r2SCAN run on YIr2Ga2 intermetallic (space group P4/nmm, no. 129) finished: volumetric mass density = 11.34 g/cc, energy above the lowest-energy combination of other phases = 5 meV atom⁻¹, energy of cohesion = 5.62 eV atom⁻¹, total density of states (TDOS) at EF = 0.40 per eV per atom
G0W0 from r2SCAN run on Ba2Rh2Sn intermetallic (space group C2/c, no. 15) finished: G0W0 quasiparticle lifetime of electrons 2 eV above the Fermi level = 7.0 fs, G0W0 electron inelastic mean free path at 2 eV = 1.7 nm, G0W0 electron inelastic mean free path at 5 eV = 0.64 nm, τh at 2 eV (G₀W₀) = 3.1 fs, G0W0 hole inelastic mean free path at 2 eV = 0.4 nm
G0W0 from r2SCAN run on CrVO4-type vanadium(III) phosphate, start: r²SCAN finished: QP gap Eg from r2SCAN-based G0W0 = 2.76 eV, G0W0/r2SCAN lowest spin-allowed direct bandgap = 2.76 eV, exchange splitting of the conduction band minimum from G0W0 on top of r2SCAN = 0.00 eV, exchange splitting of the valence band maximum from G₀W₀ on top of r²SCAN = 0.00 eV
r2SCAN run on zinc-blende gallium nitride finished: enthalpy of formation = -0.6 eV atom⁻¹ [expt.: GaN (P63mc): formation enthalpy -37.7 kcal/mol, or -0.817 eV/atom (standard heat of formation extracted from N2 equilibrium pressure curve, equilibrium N2 pressure)]
Boltzmann equation in PET-OMat, on a structure that the potential relaxed and DFT didn't run on Y3MoO6 (yttrium molybdenum oxide) (space group Ia-3, no. 206), temperature: 300 (remark: without scattering by spins) finished: average lattice thermal conductivity at 300 K from the Boltzmann transport equation with a machine-learned potential = 14.03 W/m·K, phonon thermal conductivity in the direction of highest conductivity at 300 K from Boltzmann transport calculations with an ML potential = 14.03 W/m·K, lattice contribution to the thermal conductivity at 300 K, minimized over direction (Boltzmann equation, ML interatomic potential) = 14.03 W/m·K, max/min LTC anisotropy at 300 K (MLIP-BTE) = 1.00, MLIP-BTE average κ_lat at 300 K with no isotope scattering = 14.13 W/m·K, lattice thermal conductivity along the a axis at 300 K from the Boltzmann transport equation with a machine learning interatomic potential = 14.03 W/m·K
Boltzmann equation in the hybrid HSE06, with Li's mass set to 28 run on RbLiSe (rubidium lithium selenide) (space group P4/nmm, no. 129), temperature: 300, mass of: Li, mass: 28.0 finished: average lattice thermal conductivity at 300 K from the Boltzmann transport equation (HSE06, mass of one element changed) = 1.37 W/m·K, lattice thermal conductivity along the most conductive direction at 300 K from the Boltzmann transport equation (HSE06, atomic mass of one element changed) = 1.62 W/m·K, smallest principal value of the HSE06 BTE lattice thermal conductivity tensor at 300 K with the mass of one element artificially altered = 0.88 W/m·K, phonon thermal conductivity anisotropy (highest/lowest direction) at 300 K from the Boltzmann equation in HSE06, with mass substitution on one element = 1.84, isotopically pure κ_lat at 300 K (orientational average, phonon BTE, HSE06, mass substitution on one element) = 1.39 W/m·K, HSE06-BTE average phonon linewidth normalized by frequency at 300 K with mass substitution on one element = 3.19 %
r2SCAN+rVV10 run on (010) Au3AsTe4 surface (space group Pmn2_1, no. 31) finished: E_surf = 0.2 J m-2
r2SCAN0, of the electrons alone, at long wavelengths run on SrCa2O3 (strontium calcium oxide) (space group P-3m1, no. 164) finished: refractive index anisotropy (Δn) = 0.001, refractive index = 1.797
PBEsol run on antiperovskite Ca3GeN finished: shear modulus G = 39 GPa, Young's modulus E = 97 GPa
perturbation theory (r2SCAN) run on CaBiO3 (calcium bismuth oxide) (space group R3, no. 146) finished: high-frequency dielectric constant used as input to AMSET = 4.7
r2SCAN run on NaGeBO4 (space group I-4) finished: enthalpy of formation = -2.2 eV atom⁻¹
r2SCAN+rVV10 run on Cd(OH)Br (cadmium hydroxybromide) (space group P6_3mc, no. 186), (10-10) surface finished: ionization potential (IP) = 6.8 eV
r2SCAN run on SrPd2Bi2 intermetallic (space group P2_1/m, no. 11) finished: room-temperature resistivity = 41 μΩ cm
Boltzmann equation in r2SCAN run on ZrTe4 (zirconium telluride) (space group P4/mcc, no. 124) (remark: without scattering by electrons; metallic, and in good metals electrons carry most of the heat; the lattice part leaves out scattering by electrons, so may be too high) finished: electronic thermal conductivity at 300 K from the Wiedemann–Franz law (r2SCAN) = 8.10 W/m·K, max/min LTC anisotropy at 300 K (DFT-r2SCAN + BTE) = 1.62, lattice thermal conductivity along the least conductive direction at 300 K (BTE, r2SCAN) = 3.29 W/m·K, BTE-calculated mean phonon thermal conductivity κph at 300 K using the r²SCAN functional = 3.97 W/m·K, average lattice thermal conductivity at 300 K for a grain size of 50 nm (r2SCAN) = 1.9 W/m·K
r2SCAN run on Fe3Ni intermetallic (space group P6_3/mmc, no. 194), (10-10) surface (remark: perhaps lowered by a distortion) finished: E_surf = 2.1 J m-2
r2SCAN+rVV10 run on (20-1) ordered Mg0.8Hg0.2S surface (space group C2/m, no. 12) finished: E_surf = 0.7 J m-2